Calculated properties

formula	space group	case	observed	method	remark	result
LuScSi2O7	C2	neutral O vacancy (site 2 of 4), 33-atom cell, from the pure elements	-	LAK	doubtful: it includes the strain energy of another functional's geometry	defect formation energy 6.53 eV
Ba2NbTiO6	P4/mmm	-	-	PBEsol	-	density of states within about 0.4 eV of the Fermi level 0.209 states/eV per atom
Ga4TeSe2S	No. 156	neutral Se vacancy (V_Se) (site 1 of 2), 32-atom cell, from the pure elements	-	PBE+D3(BJ)	-	defect formation energy 3.00 eV
Rb2In2Br3F3	No. 160	-	-	PET-MAD-S 1.6 (machine-learned potential)	-	highest zone-centre vibration of the computed cell 419.8 cm⁻¹
2H-WSSe	-	isolated sheet, 1 layer	-	r2SCAN+D3(BJ)	doubtful	ionization energy 5.97 eV
GeSiO4	No. 9	-	-	PBE	-	lattice constant a 11.63 Å; lattice constant b 8.488 Å; lattice constant c 5.148 Å; density 2.380 g/cm³; mean distance to the nearest neighbour 1.669 Å; β of the conventional cell 115.3 °
Ga2TeS	-	isolated sheet	-	SCAN	-	calculated band gap 1.22 eV
zinc-blende InP	F-43m	(110) surface, 6.3 Å film	bulk InP (cubic (-43m), F-43m): band gap 1.35 eV	PBE	-	calculated band gap 0.73 eV